crystal & space group & case & functional & remark & result \\
\hline
θ-Al$_2$O$_3$ & - & interstitial hydrogen atom, in the lowest form on its migration path & HSE & not checked against measurements & relaxation volume (charge +1, Fermi level at the valence band top) 2.5 Å³; relaxation volume (charge +1, Fermi level at the conduction band bottom) 9.8 Å³ \\
hexagonal La2O3 & P-3m1 & Ge on La's site, in its lowest form at each charge & DD-r2SCAN & not checked against measurements & relaxation volume (charge -1, Fermi level at the valence band top) 4.3 Å³; relaxation volume (charge -1, Fermi level at the conduction band bottom) 3.8 Å³; slope of the formation energy with tensile biaxial strain in the (001) plane (charge -1, Fermi level at the valence band top) -16 meV/%; slope of the formation energy with tensile strain under uniaxial stress along [100] (charge -1, Fermi level at the valence band top, minimum over orientations) -10 meV/%; slope of the formation energy with tensile strain under uniaxial stress along [100] (charge -1, Fermi level at the valence band top, maximum over orientations) 0 meV/% \\
cubic BAs & F-43m, #216 & interstitial fluorine atom, in the lowest form on its migration path & GGA-PBEsol & a rival form or path lies close; not checked against measurements & relaxation volume (charge -1, Fermi level at the valence band top) 10.4 Å³; relaxation volume (charge -1, Fermi level at the conduction band bottom) 11.6 Å³ \\
HfO2 & Pca21 & interstitial vanadium (V, which isn't a vacancy), in the lowest form on its migration path & r²SCAN & depends on the cell's size; not checked against measurements & relaxation volume (charge +2, Fermi level at the valence band top) 18.4 Å³; relaxation volume (charge +2, Fermi level at the conduction band bottom) 22.0 Å³ \\
Ni3Si & Pm-3m & B migration by the interstitial mechanism, at the highest saddle for diffusion in three dimensions, B next to 4 Ni & r²SCAN & rough, from a coarse k-mesh & relaxation volume 12.3 Å³ \\
magnesium oxide MgO & - & cobalt incorporated on the magnesium sublattice, in its lowest form at each charge & DD-r2SCAN & not checked against measurements & relaxation volume (charge -1, Fermi level at the valence band top) 3.6 Å³; relaxation volume (charge -1, Fermi level at the conduction band bottom) -6.8 Å³ \\
Cu & Fm-3m, #225 & interstitial sulfur atom, most stable site, S next to 6 Cu & r²SCAN & rough, from a coarse k-mesh & relaxation volume 24.2 Å³ \\
palladium silicide Pd$_2$Si & P-62m, #189 & one O atom captured by the Si monovacancy, the lowest of the inequivalent Si sites, O next to 1 Si, host Si displaced off the lattice sites & r²SCAN & rough, from a coarse k-mesh & relaxation volume 3.3 Å³ \\
Nb & - & substitutional magnesium & r²SCAN & the same calculation in PBEsol missed its lab check & relaxation volume 1.9 Å³; slope of the formation energy with tensile biaxial strain in the (110) plane -10 meV/%; slope of the formation energy with tensile strain under uniaxial stress along [100] -6 meV/% \\
Si & - & hydrogen–hydrogen defect pair (H$_{i}$–H$_{i}$), in its lowest form at each charge & HSE & - & relaxation volume (charge 0) 4.8 Å³; slope of the formation energy with tensile biaxial strain in the (001) plane (charge 0, minimum over orientations) -41 meV/%; slope of the formation energy with tensile biaxial strain in the (001) plane (charge 0, maximum over orientations) -35 meV/%; slope of the formation energy with tensile strain under uniaxial stress along [110] (charge 0, minimum over orientations) -19 meV/%; slope of the formation energy with tensile strain under uniaxial stress along [110] (charge 0, maximum over orientations) -16 meV/% \\
anatase TiO$_2$ & I4$_1$/amd, #141 & interstitial gallium atom, in the lowest form on its migration path & GGA-PBEsol & not checked against measurements & relaxation volume (charge +3, Fermi level at the valence band top) 11.8 Å³; relaxation volume (charge +3, Fermi level at the conduction band bottom) 8.1 Å³ \\
bixbyite In$_2$O$_3$ & Ia-3, #206 & interstitial copper atom, in the lowest form on its migration path & HSE & a rival form or path lies close; not checked against measurements & relaxation volume (charge +2, Fermi level at the valence band top) 8.1 Å³; relaxation volume (charge +2, Fermi level at the conduction band bottom) 20.0 Å³ \\
zinc oxide ZnO & - & oxygen–zinc divacancy (V$_{O}$–V$_{Zn}$), in its lowest form at each charge & HSE & not checked against measurements & relaxation volume (charge +1, Fermi level at the valence band top) 11.4 Å³; relaxation volume (charge +1, Fermi level at the conduction band bottom) 14.0 Å³; slope of the formation energy with tensile biaxial strain in the (001) plane (charge +1, Fermi level at the valence band top) -132 meV/%; slope of the formation energy with tensile strain under uniaxial stress along [100] (charge +1, Fermi level at the valence band top, minimum over orientations) -45 meV/%; slope of the formation energy with tensile strain under uniaxial stress along [100] (charge +1, Fermi level at the valence band top, maximum over orientations) -30 meV/% \\
aluminum nitride AlN & - & interstitial carbon atom, in its lowest form at each charge & HSE & not checked against measurements & relaxation volume (charge +2, Fermi level at the valence band top) 12.7 Å³; relaxation volume (charge +2, Fermi level at the conduction band bottom) 26.7 Å³; slope of the formation energy with tensile biaxial strain in the (001) plane (charge +2, Fermi level at the valence band top) 7 meV/%; slope of the formation energy with tensile strain under uniaxial stress along [100] (charge +2, Fermi level at the valence band top) 3 meV/% \\
3C-SiC & F-43m, #216 & boron incorporated on the carbon sublattice, in its lowest form at each charge & HSE & not checked against measurements & relaxation volume (charge -1, Fermi level at the valence band top) 5.3 Å³; relaxation volume (charge -1, Fermi level at the conduction band bottom) 5.7 Å³; slope of the formation energy with tensile biaxial strain in the (001) plane (charge -1, Fermi level at the valence band top) -102 meV/%; slope of the formation energy with tensile strain under uniaxial stress along [110] (charge -1, Fermi level at the valence band top) -54 meV/% \\
Rh & - & substitutional aluminum & GGA-PBEsol & this method missed its lab check & relaxation volume 0.0 Å³; slope of the formation energy with tensile biaxial strain in the (111) plane 0 meV/%; slope of the formation energy with tensile strain under uniaxial stress along [100] 0 meV/% \\